Simulation summary

CaRb2CsCl5 (No. 71) by r2SCAN+rVV10 → mean electron mass 0.49 m_e
AuRuBa2N (No. 123) by r2SCAN+rVV10 → states at the Fermi level per eV per atom of its element (Ba 5d) 0.43, states at the Fermi level per eV per atom of its element (Ru 4d) 0.59, states at the Fermi level per eV per atom of its element (Au 5d) 0.024, states at the Fermi level per eV per atom of its element (N 2p) 0.21
Ta2FeZn2O8 (No. 15) by r2SCAN+U → net moment 0.0 μB/atom
Pd3NiHf3As4 (No. 6) by r²SCAN → nearest neighbours (Ni–As) 2.41 Å, nearest neighbours (Pd–As) 2.49 Å, nearest neighbours (Hf–As) 2.58 Å
K3Sc2NpS6 (C2/m) by r²SCAN → mean Bader charge (K) 0.80 e, mean Bader charge (Sc) 1.89 e, mean Bader charge (Np) 1.90 e, mean Bader charge (S) -1.35 e
Pd4Ba2Sb3P (No. 115) by r²SCAN → mean Bader basin volume (Ba) 25.4 Å³, mean Bader basin volume (Pd) 21.4 Å³, mean Bader basin volume (Sb) 25.5 Å³, mean Bader basin volume (P) 21.5 Å³
Cu4SiP8 (No. 88) by r2SCAN shifted to the HSE06 gap → computed onset above band gap 0.20 eV, onset of direct absorption at 10 per μm 2.42 eV, direct absorption at 589 nm 0.66 per μm, efficiency of an ideal solar cell 0.5 μm thick by direct absorption 17.9 %
CdHg3Te4 (No. 215) by HSE06 → computed least direct gap 0.33 eV, computed band gap with spin-orbit coupling 0.00 eV
Co5NiMgO12 (No. 1) by r2SCAN+U+rVV10 → energy of formation -1.1 eV/atom
Ni2PdTiO6 (R3) by r2SCAN+U → bulk modulus 211 GPa
C6H4CuNO2 (No. 43) by r2SCAN+rVV10 → mean Bader basin volume (N) 12.0 Å³, mean Bader basin volume (H) 6.3 Å³, mean Bader basin volume (Cu) 16.6 Å³, mean Bader basin volume (C) 9.3 Å³, mean Bader basin volume (O) 16.5 Å³
NH4CrF4 (P42/mbc) by r2SCAN+U+rVV10 shifted to the HSE06 gap → refractive index at 589 nm (across c) 1.52, refractive index at 589 nm (along c) 1.54
Zr2BiAs (R3m) by r²SCAN → electrons per atom (filled shells, Zr 4d) 3.1, band centre from the Fermi level (filled shells, Zr 4d) -2.62 eV, electrons per atom (filled shells, Bi 6s) 1.6, band centre from the Fermi level (filled shells, Bi 6s) -11.29 eV, electrons per atom (filled shells, Bi 6p) 3.6, band centre from the Fermi level (filled shells, Bi 6p) -2.88 eV
Ni3La2Sb4 (No. 115) by r²SCAN → mean Bader basin volume (La) 23.1 Å³, mean Bader basin volume (Ni) 15.3 Å³, mean Bader basin volume (Sb) 27.6 Å³
Co20Ta3B6 (No. 225) by r²SCAN → states at Fermi level with spin-orbit coupling 0.65 per eV per atom, cohesive energy with spin-orbit coupling 5.48 eV/atom
Zn5Pd2Ir (No. 139) by r²SCAN → interband ε2 (3 eV) 8.5, interband ε2 (5 eV) 8.0
ScSr3P3 (No. 62) by r2SCAN+rVV10 → volume 28 Å³/atom
PSF3 (No. 14) by r2SCAN+rVV10 → hole mass (at 2° from a) 4.1 m_e, hole mass (along b) 7.7 m_e, hole mass (at 2° from the normal to the ab plane) 50 m_e
PtCo3Mn4 (No. 47) by r²SCAN → plasma frequency 4.42 eV, rms Fermi velocity 3.50 ×10⁵ m/s, resistivity times mean free path 10.2 ×10⁻¹⁶ Ω m², lowest plasma frequency 4.28 eV, highest plasma frequency 4.57 eV, resistivity times mean free path along best axis 9.62 ×10⁻¹⁶ Ω m²
MgAg7Al4 (P-3m1) by r²SCAN → volume 17 Å³/atom
AgPt2Pd3 (No. 123) by r²SCAN → resistivity times mean free path along worst axis 12.2 ×10⁻¹⁶ Ω m², spin polarisation of current 9 %
Rb6Zn4Sn5S17 (I-4m2) by r2SCAN+rVV10 → mean Bader basin volume (Rb) 28.6 Å³, mean Bader basin volume (Zn) 13.2 Å³, mean Bader basin volume (Sn) 18.0 Å³, mean Bader basin volume (S) 34.2 Å³
calcite-type FeBO3 by r2SCAN+U → net moment 0.0 μB/atom
Ga2Zn2Ce (No. 139) by r²SCAN → electrons per atom (filled shells, Ce 5d) 2.5, band centre from the Fermi level (filled shells, Ce 5d) -2.27 eV, electrons per atom (filled shells, Ce 4f) 1.1, band centre from the Fermi level (filled shells, Ce 4f) -0.45 eV, electrons per atom (filled shells, Zn 3d) 9.9, band centre from the Fermi level (filled shells, Zn 3d) -7.61 eV
Ti5TaSn2 (P-4m2) by r²SCAN → permittivity at 633 nm (ε1) -0.69, permittivity at 633 nm (ε2) 23
In4Pd5Ti (No. 123) by r²SCAN → electrons per atom (filled shells, Ti 3d) 2.7, band centre from the Fermi level (filled shells, Ti 3d) -2.42 eV, electrons per atom (filled shells, Pd 4d) 9.3, band centre from the Fermi level (filled shells, Pd 4d) -3.47 eV, electrons per atom (filled shells, In 5s) 1.0, band centre from the Fermi level (filled shells, In 5s) -6.63 eV
RbLiNpCl6 (P-31c) by r2SCAN+U → magnetisation 0.12 T
SnZrTe3 (No. 62) by r2SCAN+rVV10 → band centre from the valence band top (filled shells, Te 5s) -11.09 eV, electrons per atom (filled shells, Te 5p) 4.4, band centre from the valence band top (filled shells, Te 5p) -2.55 eV
SnSiO3 (No. 13) by r²SCAN → mean electron mass 1.50 m_e
TiInCoTe3 (No. 11) by r2SCAN+rVV10 → volume 26 Å³/atom
SrAgCu2F8 (I-4) by r2SCAN+U → mean Bader charge (Ag) 1.33 e, mean Bader charge (Sr) 1.73 e, mean Bader charge (Cu) 1.41 e, mean Bader charge (F) -0.73 e
Ga3Mg2Ba (No. 63) by r²SCAN → field gradient Vzz (Ba) 8.11 ×10²¹ V/m², field gradient's asymmetry (Ba) 0.59, quadrupole coupling size (Ba) 46.3 MHz, highest NQR line (Ba) 24.5 MHz, field gradient Vzz (Mg) 0.72 ×10²¹ V/m², field gradient's asymmetry (Mg) 0.69